Calculations on a surface Hf atom (bonded to 7 O; 1.8 Å below the adsorbate-free surface's top heavy atom) beside reacted SiMe3(OMe) (split into C3H9Si (on O) and CH3O (on Hf)) on hydroxylated monoclinic HfO2(-111), with 2.3 terminal OH and 2.3 bridging OH per nm² (coverage 0.76 per nm²) with r2SCAN ΔSCF on r2SCAN+rVV10 geometries (remark: its lab check passed, but had no case like this; its calibration, in a metal, may not carry over; other products may be lower; less sure for a transition metal in a compound) yield a core-level Hf 4f7/2 binding energy (from the vacuum level of the adsorbate-free surface, calibrated to one measured line) of 21.50 eV.